Calculated properties

Calculations on MoCl5 adsorbed on a full inhibitor layer of phenol (bound by phenol + OH* → C6H5O* + H2O; 4.1 per nm²) on amorphous SiO2 with 4.1 OH/nm² (A = 1.45 nm², P = 10 Pa) with transition-state theory on rev-vdW-DF2//r2SCAN+rVV10 (remark: not checked against measurements; one patch of a glass that a learned potential made; the slab has a lower form; with estimated vibrations) yield a log10(θ) at adsorption-desorption equilibrium for the intact molecule, 400 °C, reactions ignored of -9.0. With ωB97M-V//r2SCAN+rVV10, we obtain for the reaction O-H* + InCp → O-In* + CpH (InCp = (cyclopentadienyl)indium) at a full inhibitor layer of aniline (bound by aniline + OH* → C6H6N* + H2O; 4.5 per nm²) on amorphous Al2O3 with 7.2 OH/nm² (1.11 nm² supercell) (remark: not checked against measurements; one patch of a glass that a learned potential made; the slab has a lower form) an apparent activation energy relative to the separated reactants of 1.53 eV, an activation barrier relative to the adsorbed state of 1.94 eV, a shift of the transition-state energy by the inhibitor, inhibited less uninhibited surface, each at its best site of 1.48 eV, a ΔE, separated reactants → adsorbed products of -0.02 eV and an overall energy change of reaction from isolated reactants to isolated products of 0.33 eV. With r2SCAN+rVV10, we obtain for the reaction GaCl3 → GaCl2* + Cl* at a full inhibitor layer of aniline (bound by aniline + OH* → C6H6N* + H2O; 4.2 per nm²), less one molecule per cell, on amorphous HfO2 with 6.7 OH/nm² (1.19 nm² supercell) (remark: not checked against measurements; in the adsorbed product the ligand only bridges to the surface; one patch of a glass that a learned potential made) a ΔE, separated reactants → adsorbed products of -0.87 eV. With r2SCAN+rVV10, we obtain for the reaction MoOF3* + H2 → MoHOF2* + HF on hydroxylated monoclinic ZrO2(-111) (4.5 bridging OH per nm²) bearing the product of O-H* + MoOF4 → O-MoOF3* + HF (1.33 nm² supercell) a Mo-H distance of the bond formed in the reaction, in the product geometry of 1.76 Å. With transition-state theory on HSE06-D3(BJ)//r2SCAN+rVV10, we obtain for the reaction O-[C4H12NSi]* + HfCl4 → O-HfCl3* + [C4H12NSi]Cl at a full inhibitor layer of bis(dimethylamino)dimethylsilane (bound by SiMe2(NMe2)2 + H* → SiC4H12N* + C2H7N; 2.0 per nm²) on OH-terminated a-MoO3 (4.1 OH/nm²) as a model for molybdenum native oxide (A = 1.46 nm², P = 10 Pa) (remark: not checked against measurements; an unconfirmed saddle; one patch of a glass that a learned potential made; with estimated vibrations) a log10 of the net rate per site in s⁻¹ at 150 °C, ignoring competing reactions of -3.5, a log10 of the net rate per site in s⁻¹ at 250 °C, ignoring competing reactions of -3.0 and a log10 of the net rate per site in s⁻¹ at 350 °C, ignoring competing reactions of -2.6. With transition-state theory on optB88-vdW//r2SCAN+rVV10, we obtain for the reaction Ru(chd)(CO)3 → Ru(CO)3* + chd* (Ru(chd)(CO)3 = tricarbonyl(1,3-cyclohexadiene)ruthenium) at a full inhibitor layer of pyridine (bound by pyridine → C5H4N* + ½ H2; 4.7 per nm²) on clean Cu(111) surface (A = 1.48 nm², P = 10 Pa) (remark: not checked against measurements; a surface atom is drawn up, over an unknown barrier; from a constrained structure, not a true saddle; with estimated vibrations) a lg(k/s⁻¹) for the reaction starting from the adsorbed state, 250 °C of -17.2. With transition-state theory on optB88-vdW//r2SCAN+rVV10, we obtain for W(CO)6 adsorbed on a full inhibitor layer of butanethiol (bound by BuSH → C4H9S* + ½ H2; 6.1 per nm²) on clean W(110) surface (1.48 nm² supercell) (remark: not checked against measurements; with estimated vibrations) a 150 °C rate constant for desorption as the intact molecule, as log10(k/s⁻¹) of 12.6. With transition-state theory on rev-vdW-DF2//r2SCAN+rVV10, we obtain for the reaction [C2H5O]* + MoCl5 → Cl* + [C2H5O]MoCl4* at a full inhibitor layer of ethanol (bound by EtOH → C2H5O* + ½ H2; 5.4 per nm²), less one molecule per cell, on clean Co(0001) surface (A = 1.47 nm², P = 10 Pa) (remark: not checked against measurements; from a constrained structure, not a true saddle; its electronic state is in doubt; the product can fall back, so it assumes a further step that takes 1 s; the reference layer relaxed to a lower form; with estimated vibrations) a log10 of the net rate per site in s⁻¹ at 250 °C, ignoring competing reactions of 1.3, a log10 of the net rate per site in s⁻¹ at 400 °C, ignoring competing reactions of 3.6 and a log10 of the net rate per site in s⁻¹ at 550 °C, ignoring competing reactions of 3.5. Calculations on the reaction [C4H9S]* + CCTBA → [C4H9S]Co2(CO)5(C6H10)* + CO (CCTBA = dicobalt hexacarbonyl tert-butylacetylene) at a full inhibitor layer of butanethiol (bound by BuSH → C4H9S* + ½ H2; 5.6 per nm²) on TiN(100) (clean surface) (A = 1.78 nm², P = 10 Pa) with transition-state theory on r2SCAN+rVV10 (remark: not checked against measurements; from a constrained structure, not a true saddle; the reference layer relaxed to a lower form; with estimated vibrations) yield a log10 of the reactive sticking probability at 250 °C of -61.5. With optB88-vdW//r2SCAN+rVV10, we obtain for the reaction [C3H4F3S]* + Ru(tmm)(CO)3 → [C3H4F3S]Ru(tmm)(CO)2* + CO (Ru(tmm)(CO)3 = tricarbonyl(trimethylenemethane)ruthenium) at a full inhibitor layer of CF3C2H4SH (bound by CF3C2H4SH → C3H4SF3* + ½ H2; 5.7 per nm²) on clean Ru(0001) surface (1.57 nm² supercell) (remark: not checked against measurements; from a constrained structure, not a true saddle; its electronic state is in doubt) an apparent activation energy relative to the separated reactants of 9.30 eV and an activation barrier relative to the adsorbed state of 9.69 eV. Calculations on the reaction C4H10O3P* + H* → BuPO3H2 at a full inhibitor layer of butylphosphonic acid (bound by BuPO3H2 + OH* → PC4H10O3* + H2O; 1.4 per nm²) on W native oxide, modeled as a-WO3 with 4.1 OH/nm² (1.46 nm² supercell) with transition-state theory on rev-vdW-DF2//r2SCAN+rVV10 (remark: r2SCAN+rVV10 missed its lab check on layers' densities and losses; one patch of a glass that a learned potential made; the reference surface relaxed to a lower form) yield a forward activation energy from the Arrhenius equation at 250 °C of 0.07 eV, a log10 k_fwd (k_fwd in s⁻¹) at 250 °C of 12.2, a −kB d ln k_des/d(1/T) of the gaseous product at 250 °C of 2.20 eV and a 250 °C desorption rate constant of the gaseous product, as log10(k/s⁻¹) of 0.0. Calculations on methoxo(methyl)bis(methylcyclopentadienyl)hafnium adsorbed on amorphous Si3N4 with 4.3 × 10¹⁴ F/cm² and 4.3 × 10¹⁴ NH/cm² (A = 1.16 nm², P = 10 Pa) with transition-state theory on optB88-vdW//r2SCAN+rVV10 (remark: not checked against measurements; one patch of a glass that a learned potential made; the slab has a lower form) yield a log10(θ) at adsorption-desorption equilibrium for the intact molecule, 250 °C, reactions ignored of -4.4. With r2SCAN+rVV10, we obtain for the reaction MoH(C5H5)2* + H2 → MoH2(C5H5)* + CpH on amorphous Ta2O5 surface with an OH density of 4.7 nm⁻² and chemisorbed O-MoH(C5H5)2* formed when MoCp2H2 reacts at O-H* and releases H2 (1.27 nm² supercell) (remark: one patch of a glass that a learned potential made; the precursor's own reaction is doubtful; the slab has a lower form) a Mo-H distance of the bond formed in the reaction, in the product geometry of 1.67 Å. With transition-state theory on r2SCAN+rVV10, we obtain for the reaction O-H* + Ru(EtCp)2 → O-Ru(EtCp)* + EtCpH (Ru(EtCp)2 = bis(ethylcyclopentadienyl)ruthenium) at a full inhibitor layer of (dimethylamino)trimethylsilane (bound by SiMe3(NMe2) + H* → SiC3H9* + C2H7N; 2.8 per nm²) on (0001) facet of wurtzite-type ZnO bearing 5.6 bridging hydroxyl (OH) groups per square nanometer (A = 1.44 nm², P = 10 Pa) (remark: not checked against measurements; from a constrained structure, not a true saddle; the polar slab has an unscreened field; with estimated vibrations) an activation energy for reaction out of the adsorbed state from the Arrhenius equation at 250 °C of 4.73 eV, a log10 of the forward prefactor in s⁻¹ at 250 °C, with the adsorbed state as the initial state of 12.9, a lg(k/s⁻¹) for the reaction starting from the adsorbed state, 250 °C of -32.6 and a log10 of the reactive sticking probability at 250 °C of -47.0. Calculations on (cyclopentadienyl)tris(dimethylamido)hafnium adsorbed on Si0.5Ge0.5(100)-(2×1):H (1 H per dimer atom) (A = 1.22 nm², P = 10 Pa) with transition-state theory on HSE06-D3(BJ)//r2SCAN+rVV10 (remark: not checked against measurements; one random arrangement of the alloy) yield a log10(θ) at adsorption-desorption equilibrium for the intact molecule, 250 °C, reactions ignored of -7.9. With transition-state theory on rev-vdW-DF2//r2SCAN+rVV10, we obtain for the reaction MoF6 → MoF5* + F* on hydroxylated h-La2O3(0001) with 10.0 OH nm⁻² (A = 1.20 nm², P = 10 Pa) (remark: this method missed its lab check on sticking probabilities; includes a surface proton's move; other bonds change too; the slab has a lower form; the surface has many forms, and lower ones may exist) an activation energy for reaction out of the adsorbed state from the Arrhenius equation at 250 °C of 0.79 eV, a lg(k/s⁻¹) for the reaction starting from the adsorbed state, 250 °C of 6.9 and a log10 of the site-normalized forward reaction rate in s⁻¹ at 250 °C, treating the reaction as irreversible of 4.2. Calculations on AlCl3 adsorbed on a full inhibitor layer of (dimethylamino)trimethylsilane (bound by SiMe3(NMe2) → SiC5H14N* + ½ H2; 2.0 per nm²) on clean Mo(110) surface (A = 1.54 nm², P = 10 Pa) with transition-state theory on r2SCAN+rVV10 (remark: not checked against measurements; the inhibitors move aside, over an unknown barrier; with estimated vibrations) yield a log10(θ) at adsorption-desorption equilibrium for the intact molecule, 250 °C, reactions ignored of 0.0. With transition-state theory on r2SCAN+rVV10, we obtain for the reaction MoCl4* + H2 → MoHCl3* + HCl on disordered RuO2 layer on Ru(0001), with 3.8 OH per nm² (a model of ruthenium's native oxide), carrying the product of MoCl5 → MoCl4* + Cl* (A = 1.57 nm², P = 10 Pa) (remark: not checked against measurements; a lower path may exist; a structure isn't fully relaxed; its electronic state is in doubt; one patch of a glass that a learned potential made; the precursor's own reaction is doubtful) an activation energy for reaction out of the adsorbed state from the Arrhenius equation at 250 °C of 1.09 eV, a log10 of the forward prefactor in s⁻¹ at 250 °C, with the adsorbed state as the initial state of 10.6, a lg(k/s⁻¹) for the reaction starting from the adsorbed state, 250 °C of 0.1, a log10 of the back-reaction rate constant in s⁻¹ at 250 °C of 10.2 and a log10 of the reactive sticking probability at 250 °C of -14.1. With transition-state theory on optB88-vdW//r2SCAN+rVV10, we obtain for the reaction MoCl5 → MoCl4* + Cl* at a full inhibitor layer of butanethiol (bound by BuSH + OH* → C4H9S* + H2O; 5.7 per nm²) on wz-CoO(0001) with 5.7 bridging OH nm⁻², as a model of the native oxide on cobalt (A = 1.40 nm², P = 10 Pa) (remark: not checked against measurements; a higher saddle may lie on the way; a surface atom is drawn up, over an unknown barrier; from a constrained structure, not a true saddle; its electronic state is in doubt; the inhibitors move aside, over an unknown barrier; the top is only an upper limit; the top may be a constrained point on the way into the layer; this method nearly closes the oxide's gap; with estimated vibrations) a log10 of the site-normalized forward reaction rate in s⁻¹ at 400 °C, treating the reaction as irreversible of -12.5. Calculations on the reaction Si-H* + Ru(tmm)(CO)3 → Si-Ru(CO)3(tmm·H)* (Ru(tmm)(CO)3 = tricarbonyl(trimethylenemethane)ruthenium) on Si(100)-(2×1):OH,H (one pair per dimer, OH confined to one side of the dimer row) (1.18 nm² supercell) with HSE06-D3(BJ)//r2SCAN+rVV10 (remark: r2SCAN+rVV10 missed its lab check on barriers; from a constrained structure, not a true saddle) yield an activation barrier relative to the adsorbed state of 1.70 eV and an apparent activation energy relative to the separated reactants of 1.08 eV.